| Compound | Space group | Case | Functional | Remark | top zone-centre optical mode [cm-1] |
|---|---|---|---|---|---|
| Hf3TaC4 | Pmmm | - | PET-OMat-S (machine-learned potential) | without LO-TO splitting | 670 |
| rhenium ditelluride | P6_3/mmc, No. 194 | - | rVV10 | without LO-TO splitting | 207 |
| Fr2CuAgO4 | Amm2, No. 38 | uniaxial strain ε = +2% along [100] | hybrid DFT (HSE06) | without LO-TO splitting | 641 |
| FeB-type titanium monosilicide | Pnma, No. 62 | (100) biaxial strain, ε = +1.6% | hybrid DFT (HSE06) | without LO-TO splitting | 455 |